F-terminated amorphous HfO<sub>2</sub> (6.7 F nm⁻²), reaction F* + MoOCl4 → Cl* + MoOFCl3, 1.19 nm² supercell, gas pressure 10 Pa
functional: transition-state theory on rev-vdW-DF2//r2SCAN+rVV10
remark: this method missed its lab check on sticking probabilities; one patch of a glass that a learned potential made; the slab has a lower form; with estimated vibrations
log10 of the net rate per site in s⁻¹, ignoring competing reactions (150 °C): 0.1
log10 of the net rate per site in s⁻¹, ignoring competing reactions (250 °C): 0.4
log10 of the net rate per site in s⁻¹, ignoring competing reactions (350 °C): 0.2
log10 of the net rate per site in s⁻¹, ignoring competing reactions (450 °C): 0.1